Within rSCAN, Ga5 Ni2 Rh1 Ru2 in No. 166 (+1% [0001] uniaxial strain) is found to have a density of states within about 0.2 eV of the Fermi level of 0.391 states/eV per atom. Within PET-OMAD-S (machine-learned potential), Se2 Sn1 Zn1 in No. 123 is found to have an elastic constant C44 of 18.18 GPa, a Poisson's ratio (Hill average) of 0.318, a longitudinal speed of sound in a polycrystal of 3.894 km/s, a transverse speed of sound in a polycrystal of 2.010 km/s and an elastic Debye temperature of 237.9 K. Within r2SCAN, Ir1 Mo1 in No. 62 (-3% uniaxial deformation along [001], cell otherwise fixed) is found to have a density of states within about 0.4 eV of the Fermi level of 0.717 states/eV per atom, an energy relative to the unstrained cell of 25.36 meV/atom and a uniaxial stress, positive in tension of -18.45 GPa. Ga2Al2B3As7 in R3m (-1.5% biaxial strain in the (0001) plane) was studied in PBEsol, where its volume equals 18 Å³ per atom. Co1 Cu1 Ni1 Ti1 in No. 216 was studied in LDA, where its volume equals 11 Å³ per atom. Within HSE06, Al1 Mn2 in No. 139 is found to have a calculated band gap of 0.0 eV. Within r2SCAN, Au2 P1 Se1 in No. 166 is found to have a volume of 19 Å³ per atom. Within LAK, Cd3 V1 in No. 221 is found to have a density of states within about 0.2 eV of the Fermi level of 0.644 states/eV per atom, a mean Fermi velocity of 5.354 10⁵ m/s, a spin polarisation near the Fermi level of 28.83 % and a largest spin moment on one atom of 2.809 μB. Within PBEsol, SrPbHf2O6 in Pmma (Pmma order with 33% unlike pairs) is found to have a calculated band gap of 3.3 eV. Fe6 N2 Ni1 Pt1 in No. 123 (P4/mmm ordered phase, 67% dissimilar pairs) was studied in r2SCAN, where its density equals 9.221 g/cm³ and its mean distance to the nearest neighbour equals 2.063 Å. Hf2RuGe in P21/m was studied in SevenNet-0 (machine-learned potential) (remark: without LO-TO splitting), where its top optical phonon equals 213 cm⁻¹. Within rev-vdW-DF2, Cl in No. 64 (P = 3 GPa) is found to have a lowest optical phonon at the zone centre (negative if imaginary) of 65.36 cm⁻¹. Within PBEsol, Br5 Rb2 V1 in No. 107 (-0.8% [001] uniaxial strain) is found to have a calculated band gap of 0.0 eV. Within PBEsol, Ag3 La4 Pd1 in No. 25 ((001)-plane biaxial strain: +0.75%) is found to have a volume of 27 Å³ per atom. Within RPA@PBEsol, In2 Ni3 in No. 164 (remark: doubtful: it includes the strain energy of another functional's geometry) is found to have an energy of formation of 0.0 eV per atom. In5AlAs2P4 in P1 (+1% biaxial strain in the (010) plane) was studied in HSE06, where its volume equals 26 Å³ per atom.